Calculated properties

PBEsol predicts that rock-salt BaS (-1% uniaxial strain parallel to [001]) has a computed smallest direct gap of 2.082 eV. In experiments on unstrained BaS (NaCl type, Fm-3m), the smallest direct gap is 3.94 eV (single crystal, 2 K, direct gap at X point). PET-OMAD-S (machine-learned potential) gives Mg4AgAs3 (P-6m2) a volume of 21.9 Å³ per atom.